DFT results

Formula, Space group, System, Method, Remark, Result
clean Mo(110), -, "O atom (bonded to C, and to 2 Mo of the surface; one of 2 alike) of intact adsorbed dicobalt hexacarbonyl tert-butylacetylene, θ = 0.65 nm⁻²", r2SCAN+rVV10, "partly dissociated, with a bond stretched by over 18%", d(O–C) 1.33 Å; min. O-Mo bond length (to surface) 2.17 Å; largest O(adsorbate)–Mo(surface) bond distance 2.28 Å; vertical offset Δz from the highest non-H atom of the pre-adsorption surface 1.8 Å
monoclinic ZrO2(-111) hydroxylated to 4.5 bridged OH groups/nm², -, "O atom (in C11H19O2; bonded to C, and to Zr of the surface; accepting an H bond from O; one of 2 alike) of reacted 2,2,6,6-tetramethyl-3,5-heptanedione (enol) (split into C11H19O2 (on Zr) and H (on O)), θ = 0.56 nm⁻²", r2SCAN+rVV10, other products may be lower, d(O–C) 1.29 Å; adsorbate–surface O–Zr bond length 2.24 Å; acceptor···H separation in the H bond accepted from O–H 1.61 Å; vertical offset Δz from the highest non-H atom of the pre-adsorption surface 0.9 Å
am-Ta2O5 with a surface OH concentration of 4.7 per nm², -, "O atom (in C3H7AlO; bonded to C and Al) of the adsorbed product of the step O-H* + O-AlMe(OiPr)* → (O)2Al(OiPr)* + CH4 (earlier: AlMe2(OiPr) monomer binds at O-H and loses Me as CH4), θ = 0.79 nm⁻²", r2SCAN+rVV10, "one small patch, and a learned potential made the glass; the surface is metastable, as it has a lower form; the product may have lower forms", d(O–C) 1.41 Å; d(O–Al) 1.68 Å; vertical offset Δz from the highest non-H atom of the pre-adsorption surface 0.5 Å
bare Pt(111), -, "O atom (in C5MoO5; bonded to C and Mo) of reacted Mo(CO)6 (split into C5MoO5 (on Pt) and CO (on Pt)), coverage 0.94 per nm²", r2SCAN+rVV10, other products may be lower, d(O–C) 1.23 Å; d(O–Mo) 2.36 Å; vertical offset Δz from the highest non-H atom of the pre-adsorption surface 2.5 Å
bare (1-102) surface of α-Al2O3, -, "O atom (in C5H7O2; bonded to C, and to Al of the surface; accepting an H bond from O; one of 2 alike) of reacted acetylacetone (enol) (split into C5H7O2 (on Al) and H (on O)), θ = 0.82 nm⁻²", r2SCAN+rVV10, other products may be lower, d(O–C) 1.29 Å; adsorbate–surface O–Al bond length 1.85 Å; acceptor···H separation in the H bond accepted from O–H 2.09 Å; vertical offset Δz from the highest non-H atom of the pre-adsorption surface 1.5 Å
(101) face of alpha-cristobalite SiO2 carrying 4.9 hydroxyls per square nanometre as single silanols, -, "O atom (in C5H15N2O3Sn; bonded to C and O) of the adsorbed product of the step O-SnMe(NMe2)2* + O3 → O-Sn(NMe2)2(OOOMe)* (earlier: SnMe(NMe2)3 binds at O-H and loses NMe2 as HNMe2), θ = 0.61 nm⁻²", r2SCAN+rVV10, the product may have lower forms, d(O–C) 1.43 Å; O–O bond length 1.43 Å; vertical offset Δz from the highest non-H atom of the pre-adsorption surface 1.7 Å
fluorinated wurtzite ZnO(10-10) (F coverage 11.9 nm⁻²), -, "O atom (bonded to C, and to Zn of the surface; accepting an H bond from O) of intact adsorbed acetylacetone (enol), θ = 0.75 nm⁻²", r2SCAN+rVV10, "the surface is metastable, as it has a lower form; at best metastable, as a reacted form is lower; a bond of the surface opens", d(O–C) 1.29 Å; adsorbate–surface O–Zn bond length 2.00 Å; acceptor···H separation in the H bond accepted from O–H 1.60 Å; vertical offset Δz from the highest non-H atom of the pre-adsorption surface 1.2 Å
bare Rh(111), -, "O atom (in C5H7O2; bonded to C, and to Rh of the surface) of the adsorbed product of the step Cu(acac)2 → Cu(acac)* + acac*, coverage 1.01 per nm²", r2SCAN+rVV10, the product may have lower forms, d(O–C) 1.31 Å; adsorbate–surface O–Rh bond length 2.05 Å; vertical offset Δz from the highest non-H atom of the pre-adsorption surface 2.1 Å
4H-silicon carbide, "P63mc, hexagonal", "Sc-O pair (Sc_Si–O_i), 4H, q = +1, point group C1 (approximately Cs)", r2SCAN meta-GGA, the ground state's spin is unsure, O-C bond distance at the defect site 1.371 Å; total magnetic moment (spin contribution) 2 Bohr magnetons
uncovered (111) face of Y2O3 in its bixbyite form, -, "O atom (in C5HF6O2; bonded to C, and to 2 Y of the surface) of reacted hexafluoroacetylacetone (enol) (split into C5HF6O2 (on Y) and H (on O)), θ = 0.52 nm⁻²", r2SCAN+rVV10, other products may be lower, d(O–C) 1.26 Å; min. O-Y bond length (to surface) 2.55 Å; largest O(adsorbate)–Y(surface) bond distance 2.71 Å; vertical offset Δz from the highest non-H atom of the pre-adsorption surface 0.6 Å
"bare, unpassivated (100) TiN", -, "O atom (in C3H7O; bonded to C, and to Ti of the surface) of the adsorbed product of the step Ti(OiPr)4 → Ti(OiPr)3* + OiPr*, θ = 0.86 nm⁻²", r2SCAN+rVV10, not fully relaxed in its magnetic state; the product may have lower forms, d(O–C) 1.39 Å; adsorbate–surface O–Ti bond length 1.90 Å; vertical offset Δz from the highest non-H atom of the pre-adsorption surface 2.0 Å